First-principles data

AuFe8 [Immm] (nonmagnetic calculation) was studied in MS-PBEl (remark: doubtful: it includes the strain energy of another functional's geometry), where its energy relative to the ferromagnetic start equals 487.7 meV per Fe atom.
Lu3Pb7 [Cmmm] was studied in r²SCAN (remark: without LO-TO splitting), where its highest zone-center phonon frequency equals 111 cm⁻¹.
Ca2NiGa3Al4 [P-4m2] was studied in r²SCAN, where its formation energy equals -0.39 eV per atom.
Within HSE, Cd4Hg2SeTe5 [Cm] (at 3 GPa) is found to have a longest distance from Cd to its first shell of neighbours of 2.808 Å and a change in volume of -6.100 %.